Calculated properties

When the dissociation of adsorbed AlHF2 into adsorbed AlF2 and H on Mo(110) is calculated with RPBE//rev-vdW-DF2, the energy of the transition state relative to the gas-phase reactant is -1.86 eV. We ran RPBE//rev-vdW-DF2 on the reaction Ru(cymene)(tmm)* → Ru(CH2C(CH)CH2)(cymene)* + H* on Ru(0001) (cymene: p-cymene, tmm: trimethylenemethane) (remark: the path may rise further; only an estimate, as no saddle converged; the top lies below the separated reactants or products) and found that its energy of the transition state relative to the gas-phase reactant is 0.92 eV.